Computed values

At the HSE06 ΔSCF on r²SCAN+rVV10 geometries level, a surface N atom (bonded to H and 2 Si; accepting an H bond from O, donating an H bond to O; 1.4 Å below the surface's top heavy atom; one of 9 alike) of β-Si$_3$N$_4$(0001) slab terminated by 6.0 OH and 6.0 NH per square nanometer of surface (remark: its lab check passed, but had no case like this; the surface is metastable, as it has a lower form) shows a N 1s binding energy (referenced to the vacuum level, calibrated to one measured line) of 403.66 eV and a ΔBE(N 1s) vs. the substrate peak of 0.76 eV. At the HSE06 ΔSCF on r²SCAN+rVV10 geometries level, a surface N atom (bonded to H and Si, and to Hf of the adsorbate; accepting an H bond from N; level with the adsorbate-free surface's top heavy atom) beside the adsorbed product of the step N-H* + Hf(NEtMe)4 → N-Hf(NEtMe)3* + HNEtMe on α-cristobalite-type SiO$_2$(101) with a surface NH$_2$ concentration of 4.9 × 10¹⁸ m⁻² (adsorption density 0.61 nm⁻²) (remark: its lab check passed, but had no case like this; one of several forms of this termination; the surface is metastable, as it has a lower form; the product may have lower forms) shows a N 1s binding energy (referenced to the vacuum level of the adsorbate-free surface, calibrated to one measured line) of 401.30 eV.